{"compound": "tetragonal ZnCdSn2Sb4", "space_group": "I-4", "method": "HSE", "electron effective mass [m_e]": 0.02}
{"compound": "orthorhombic Y3InS(100)", "space_group": "Cmcm", "system": "3.9 Å thick", "method": "HSE", "work function [eV]": 2.87}
{"compound": "CoSb2-type IrN2", "system": "point defect Te_{Ir}, substituted fraction x = 1/16", "method": "mBEEF", "remark": "doubtful", "net spin moment of the cell [μB]": 0.002, "largest spin moment on one atom [μB]": 0.000}
{"compound": "rhombohedral Sc4PdZnGa2(11-20)", "space_group": "R-3m", "system": "11.7 Å thick", "method": "r2SCAN+D3(BJ)-ATM", "work function [eV]": 3.84}
{"compound": "orthorhombic ZnInNO(010)", "space_group": "Pmc2_1", "system": "11.6 Å thick", "method": "PET-OMat-S (machine-learned potential)", "surface energy [J/m2]": 1.43}
{"compound": "Mg2C", "space_group": "Fm-3m", "system": "Sn substituting for Mg, 1 in 32", "method": "r2SCAN+rVV10", "remark": "doubtful: the moment doesn't fit the electron count, so bands are partly filled on this k-mesh", "calculated widest gap near the Fermi level [eV]": 0.866, "calculated gap between filled and empty levels [eV]": 0.000}
{"compound": "trigonal Hf3S4Se2", "space_group": "P31m", "system": "2D sheet, 2-layer stack", "method": "rev-vdW-DF2", "remark": "doubtful", "ionization potential [eV]": 6.33}
{"compound": "tetragonal RhPt(110)", "space_group": "I4_1/amd", "system": "5.4 Å thick", "method": "HSE12s", "remark": "doubtful: it includes the strain energy of another functional's geometry", "surface energy [J/m2]": 2.45}